When pyrite-type PtBi2 (Pa-3) is calculated with LAK, the DOS near EF (about ±0.4 eV) is 0.305 states/eV per atom.

We ran DFT-PBE on orthorhombic Hf₂ZrNbO₈ (#38) (+1% biaxial strain in the (010) plane) (remark: doubtful: the average over energy may be far from the value at the Fermi level itself, and can even change the other way) and found that its DOS near EF (about ±0.4 eV) is 0.303 states/eV per atom.

When HfNb2TiO8 (Pm) (at 8 GPa) is calculated with AM05, the DOS near EF (about ±0.4 eV) is 0.429 states/eV per atom.

When tetragonal TiNb₃Co₈ (#115) is calculated with DFT-PBE, the DOS near EF (about ±0.4 eV) is 1.467 states/eV per atom.

We ran DFT-PBEsol on tetragonal Mo₅Si₃ and found that its DOS near EF (about ±0.4 eV) is 0.625 states/eV per atom.

When hexagonal LaAl₂B (#180) (+1% uniaxial strain along [11-20]) is calculated with DFT-PBEsol, the DOS near EF (about ±0.4 eV) is 0.482 states/eV per atom.

We ran DFT (r2SCAN) on TiNbN2 (C2/m) and found that its DOS near EF (about ±0.4 eV) is 0.416 states/eV per atom.

We ran DFT (r2SCAN) on cubic CdNiS₂ (#227) and found that its DOS near EF (about ±0.4 eV) is 0.696 states/eV per atom, its GH is 30.92 GPa, its Young's modulus (Voigt–Reuss–Hill average) is 84.32 GPa, its C11 is 164.6 GPa, its C12 is 72.17 GPa and its C44 is 23.50 GPa.

We ran DFT-PBE on Ti3W9Al4 (C2) (+1.6% biaxial strain in the (001) plane) and found that its DOS near EF (about ±0.4 eV) is 0.732 states/eV per atom, its strain energy Es is 10.82 meV per atom and its half-trace of the in-plane stress tensor (compression negative) is 6.919 GPa.

When orthorhombic TaMo₃As₄ (#36) (+6.75% shear strain between [001] and [010]) is calculated with DFT (r2SCAN), the DOS near EF (about ±0.4 eV) is 0.544 states/eV per atom, the strain energy Es is 29.95 meV per atom and the tangential stress is 8.371 GPa.

We ran DFT-PBEsol on Mn6PtNi5 (P2/m) and found that its DOS near EF (about ±0.4 eV) is 0.702 states/eV per atom, its spin polarisation near the Fermi level is -33.37 % and its largest local magnetic moment (spin contribution) is 3.550 μ_B.

When tetragonal WReO₆ (#123) (started as Pmm2) is calculated with DFT (r2SCAN), the DOS near EF (about ±0.4 eV) is 0.165 states/eV per atom and the ΔE relative to P4/mmm is 0.00 meV per atom.

We ran RPBE on orthorhombic NiCu (#51) (remark: doubtful) and found that its DOS near EF (about ±0.4 eV) is 1.200 states/eV per atom.

We ran DFT-PBEsol on TaNbN2 (P321) (+1.5% uniaxial strain along [1-100]) and found that its DOS near EF (about ±0.4 eV) is 0.125 states/eV per atom, its strain energy Es is 3.228 meV per atom and its σ (uniaxial, tension positive) is 6.265 GPa.

We ran DFT-PBE on CaLaAuSi3 (Amm2) (remark: doubtful) and found that its DOS near EF (about ±0.4 eV) is 0.409 states/eV per atom.

We ran PBE+D3(BJ) on TiWMo2Se6Te2 (Cm) and found that its DOS near EF (about ±0.4 eV) is 0.370 states/eV per atom.